First-principles data

## zinc-blende SnGe, Sn-site In, 25% In-doped
LDA results
lattice parameter a: 6.049 Å
average distance from the dopant site to its 4 nearest neighbors: 2.598 Å
relative change in volume per atom: -0.396 %

## LiHF2 (space group R-3m, no. 166)
PBEsol results
lattice parameter a: 2.975 Å
unit-cell edge length c: 13.15 Å
mass per unit volume: 2.270 g/cm3
average distance from each atom to its closest neighbor: 1.361 Å
average bond length from Li to its 6 closest atoms: 2.013 Å
experimental value: a = 3.003, c = 13.186 Å (CsCl2I type), density 2.22 g/cm³